First-principles data

formula  space group  case  method  remark  result  expt.
unsupported (010) nanosheet comprising 6 cationic layers of orthorhombic Pca21-Hf0.5Zr0.5O2  -  polar along c, Hf and Zr ordered in alternate layers, after adsorption of 3 H2O on each face of the 27 Å² cell  PBEsol on r2SCAN+rVV10 geometries  the same calculation in r2SCAN+rVV10 missed its lab check  surface energy (mean of both faces, relative to the crystal and free H2O at 0 K) -0.6 J/m²  -
a free-standing (110) film of 4 cation layers cut from rutile (P42/mnm) SnO2  -  2×1 cell, with 1 × (O replaced by 2 F) on each face per 43 Å² cell  LDA on r2SCAN+rVV10 geometries  not checked against measurements  surface energy (mean of both faces, relative to the crystal and free HF and H2O at 0 K) 0.6 J/m²; energy of formation from bulk rutile (P42/mnm), free HF and free H2O at 0 K 192.7 meV per cation; reaction energy ΔE_r of the pristine film with HF, releasing H2O, per O replaced by 2 F (negative if favourable) -2.070 eV; absolute electrostatic potential energy difference between the vacuum regions on either side of the slab 0.00 eV  -
P42/mnm bct GaN (100) film, free-standing, 6 cation layers  -  4 H2O adsorbed per side per 35 Å², (2×1) surface unit cell, indices of the 5.5 × 5.5 × 3.2 Å bulk cell  r2SCAN+rVV10  this method missed its lab check  surface energy (mean of both faces, relative to the crystal and free H2O at 0 K) -1.5 J/m²; adsorption energy per H2O relative to the bare film (negative if favorable) -1.626 eV  -
WSi2  -  (5 4 -3) surface plane, (110) vicinal, C11b, non-reconstructed  LDA on rescaled PBEsol geometries  not checked against measurements  surface energy 2.8 J/m²  -
P42/mnm bct ZnO (100) film, free-standing, 6 cation layers  -  2 HF adsorbed per side per 36 Å², (2×1) surface unit cell, indices of the 5.5 × 5.5 × 3.3 Å bulk cell  r2SCAN+rVV10  not checked against measurements  surface energy (mean of both faces, relative to the crystal and free HF at 0 K) -0.2 J/m²; excess energy over bulk wurtzite (space group P63mc) and isolated HF at 0 K 36.3 meV per cation; energy of the crystal that it was cut from relative to the bulk wurtzite (P63mc) phase 76.7 meV per cation; adsorption energy per HF relative to the bare film (negative if favorable) -1.271 eV  -
unsupported 10-cation-layer slab model of the (10-10) surface of α-Ga2O3 (corundum, R-3c)  -  indexed with a = 5.0 Å, b = 5.0 Å, c = 13.4 Å, coverage of 7 H2O per 67 Å² on each surface  r2SCAN+rVV10  this method missed its lab check  surface energy (mean of both faces, relative to the crystal and free H2O at 0 K) -0.5 J/m²; adsorption energy per H2O relative to the bare film (negative if favorable) -1.504 eV  -
Co  Fm-3m  (775) surface plane, miscut from (111), without reconstruction  RPBE on rescaled PBEsol geometries  not checked against measurements  surface energy 2.0 J/m²  Co (Fm-3m): mean surface energy = 1.95 J/m² (solid-vapour, near melting point)